* ordered Ga₀.₅Al₀.₅P in P4̄m2, No. 115, -0.8% biaxial strain parallel to (110): PET-OMat-S (machine-learned potential) average lattice thermal conductivity at 300 K 38.84 W m⁻¹ K⁻¹, in-plane (⊥ c) lattice thermal conductivity at 300 K 44.00 W m⁻¹ K⁻¹, κph ∥ c at 300 K 28.52 W m⁻¹ K⁻¹, isotopically pure lattice thermal conductivity κ_pure at 300 K, averaged over x, y and z 39.91 W m⁻¹ K⁻¹
* ZnCu₂Cl₄ in I4̄2m, No. 121, P = 16 GPa: LAK calculated direct band gap 2.354 eV
* B₄N₂PAs in P3m1, No. 156, +1.5% [112̄0]/[0001] shear strain: r²SCAN (remark: without LO-TO splitting) highest-frequency Γ mode without LO–TO splitting 1003 cm^-1
* CaAg₂In in Fm3̄m, No. 225: GGA-PBEsol bulk elastic modulus 65 GPa
* Cd5SeTe4 in R3m: r²SCAN V/N 33.9 A^3/atom
* CdAlInSeTe₃ in P1, No. 1: MS0 V/N 32.8 A^3/atom
* BaMg₂Ag₂ in I4/mmm, No. 139: HSE12s lowest zone-centre optic mode frequency (negative when imaginary) 75.85 cm^-1
* InTiF₅ in Imm2, No. 44: SevenNet-0 (machine-learned potential) (remark: without LO-TO splitting) highest-frequency Γ mode without LO–TO splitting 505 cm^-1
* Lu₁₀CuAu in I4/mmm, No. 139, uniaxially strained by -1.2% along [001]: PET-OMAD-S (machine-learned potential) (remark: without LO-TO splitting) highest-frequency Γ mode without LO–TO splitting 112 cm^-1
* W₂AlC in Cm, No. 8: r²SCAN V/N 13.0 A^3/atom
* YRh2NiB in P4/mmm, -1% uniaxial strain along [100]: PET-MAD-S 1.6 (machine-learned potential) lowest zone-centre optic mode frequency (negative when imaginary) 63.46 cm^-1
* Sc₂SSe₂ in Immm, No. 71: GGA-PBEsol heat of formation -1.77 eV per atom
* LaMoGeN in P4/nmm, No. 129: PET-OMat-S (machine-learned potential) elastic stiffness constant C11 149.0 GPa, elastic stiffness constant C12 127.2 GPa, elastic stiffness constant C13 95.15 GPa, elastic stiffness constant C33 279.9 GPa, elastic stiffness constant C44 -52.91 GPa
* Zr₂Zn₂GaSn in P6̄m2, No. 187, at the lattice parameters of Zr₂Zn₂GaAl: optPBE-vdW average DOS within approximately ±0.2 eV of the Fermi level 0.299 states/eV per atom
* β-CoGa, +3% biaxial strain parallel to (111): LDA lowest zone-centre optic mode frequency (negative when imaginary) 206.1 cm^-1
* NbVB₄ in Pmmm, No. 47, (1+1) SL: PBEsol+SOC average DOS within approximately ±0.4 eV of the Fermi level 0.418 states/eV per atom